{"formula": "BaTi2InO6", "sg": "Cm", "xc": "AM05", "magnetization M [μB/atom]": 0.10}